DFT results

In the lab, ScNdO3 (Pnma) shows a static permittivity of 27 (perovskite, polycrystal). Within PBE0, perovskite ScNdO3 is found to have an ε(0) of 23.
zincblende MgSe was studied in r2SCAN, where its ε(0) equals 7.
Zr3Ba4O10 [I4/mmm, no. 139] was studied in r2SCAN, where its ε(0) equals 41.
SrTeO4 [Pbcn] was studied in HSE06, where its ε(0) equals 9.
AlZn2CuS4 [I-42m, no. 121] was studied in r2SCANh, where its ε(0) equals 8.
Within r2SCAN+rVV10, defect chalcopyrite In2ZnTe4 is found to have an ε(0) of 12.
MnCd3Te4 [I-42m, no. 121] was studied in r2SCAN, with PBEsol+U's ε∞, where its ε(0) equals 11.
In experiments on Ca(Al0.5Ta0.5)O3 (alloy, perovskite, P21/c), the static permittivity is 20 (ceramic, microwave frequency). TaAlCa2O6 [P21/c, no. 14] was studied in r2SCANh, where its ε(0) equals 21.
Ruddlesden-Popper Ba2PbO4 [I4/mmm] was studied in B3LYP, where its ε(0) equals 35.
In5Y3O12 [Ia-3d, no. 230] was studied in r2SCAN, where its ε(0) equals 17.
Within HSE06, Al2Sr3O6 [P1, no. 1] is found to have an ε(0) of 8.
SnMg3Cs2P4 [Cm, no. 8] was studied in HSEsol, where its ε(0) equals 11.
Within r2SCAN0, Y2Ba3O6 [I4/mmm, no. 139] is found to have an ε(0) of 45.
CuBiTe2 [P3m1, no. 156] was studied in r2SCAN+rVV10, where its ε(0) equals 96.
Nb4ZnLi2O12 [P1, no. 1] was studied in r2SCAN, where its ε(0) equals 38.
Within r2SCANh, Bi2Ba2O2Te3 [C2/m, no. 12] is found to have an ε(0) of 46.
Sr2GeO4 [I4/mmm, no. 139] was studied in HSE06, where its ε(0) equals 16.
Nb10Sr22O47 [P1, no. 1] was studied in r2SCANh, where its ε(0) equals 15.
Cu2SiSe3 [Cc, no. 9] was studied in r2SCANh, where its ε(0) equals 10.
α-Cd3TeO6 was studied in HSE06, where its ε(0) equals 22.
Within r2SCAN, BeSiP2 [I-42d] is found to have an ε(0) of 10.
Within HSEsol, Ba3Al2As4 [Pnma] is found to have an ε(0) of 18.
Nb2Ba4O9 [P63/m, no. 176] was studied in HSE06, where its ε(0) equals 18.
Within r2SCAN+U, with HSE06's ε∞, Mn2V3O8 [C2/m] is found to have an ε(0) of 27.
Mo2ScO6 [P21/c, no. 14] was studied in HSE06, where its ε(0) equals 28.
PtCu2Y2Sr2BaO10 [Cm, no. 8] was studied in r2SCAN+U, with HSE06's ε∞, where its ε(0) equals 17.
Within r2SCAN+U, with HSE06's ε∞, LaBi4Fe5O15 [P1] is found to have an ε(0) of 49.
Within r2SCAN+U, with HSE06's ε∞, W2GdRbO8 [C2/c, no. 15] is found to have an ε(0) of 13.
Within HSE06, monoclinic VInO4 [C2/m, no. 12] is found to have an ε(0) of 10.
WLa6O12 [R-3, no. 148] was studied in r2SCANh, where its ε(0) equals 26.
ZrCrSbO6 [P42nm, no. 102] was studied in r2SCAN+U, with HSE06's ε∞, where its ε(0) equals 15.
Within r2SCAN, GaLuO3 [P63cm, no. 185] is found to have an ε(0) of 12.